DFT results

1. InGaAlN3 (Cm): SevenNet-0 (machine-learned potential) (remark: without LO-TO splitting) highest zone-center phonon 660 cm-1